First-principles data

Mo3Cr3Si2 in R-3 (under 2.5 GPa) was studied in BLYP, where its N(E) within ~0.4 eV of E_F equals 0.682 states/eV per atom.

Au6In5 in C2/m (-1.5% uniaxial strain along [100]) was studied in r²SCAN, where its N(E) within ~0.4 eV of E_F equals 0.322 states/eV per atom, its elastic strain energy equals 0.903 meV per atom and its uniaxial stress σ (positive in tension) equals -0.935 GPa.

Co2YGe2 in I4/mmm was studied in LDA+U, where its N(E) within ~0.4 eV of E_F equals 0.722 states/eV per atom.

Within GGA-PBEsol, V2KS2O in P4/mmm is found to have a N(E) within ~0.4 eV of E_F of 0.341 states/eV per atom and a max. atomic spin moment m_s of 1.312 μ_B.

CuZn3Hg2Mg2S8 in Pm was studied in optB88-vdW, where its N(E) within ~0.4 eV of E_F equals 0.302 states/eV per atom.

ZnCu6O8 in Fm-3m (ε_[111] = -1%, uniaxial) was studied in DFT-LDA, where its N(E) within ~0.4 eV of E_F equals 0.471 states/eV per atom.

Within GGA-PBEsol, Ni5AgIn9 in P31m (+2% biaxial strain in the (0001) plane) is found to have a N(E) within ~0.4 eV of E_F of 0.330 states/eV per atom and a ⟨σ_∥⟩ (tension positive) of 3.468 GPa.

Within DFT-LDA, Sn2TiTe6 in R-3 (ordered R-3 structure with 33% unlike-atom pairs) is found to have a N(E) within ~0.4 eV of E_F of 0.568 states/eV per atom.

Within r²SCAN, Fe7Pt3PdNi3 in P4mm is found to have a N(E) within ~0.4 eV of E_F of 0.691 states/eV per atom, an electron spin polarization in an energy window around E_F of -57.72 %, a G_VRH of 80.95 GPa, a Young's modulus (Voigt–Reuss–Hill average) of 213.9 GPa, a stiffness matrix element C11 of 341.0 GPa and a stiffness matrix element C12 of 95.57 GPa.

Within GGA-PBEsol, AuCuAg12 in Cmmm is found to have a N(E) within ~0.4 eV of E_F of 0.264 states/eV per atom.

Zr3V2S3Se7 in P3m1 was studied in v2-sregTM, where its N(E) within ~0.4 eV of E_F equals 0.434 states/eV per atom, its electron spin polarization in an energy window around E_F equals 68.01 % and its max. atomic spin moment m_s equals 1.327 μ_B.

Within rev-vdW-DF2, Sn3TiSSe7 in Pm is found to have a N(E) within ~0.4 eV of E_F of 0.315 states/eV per atom.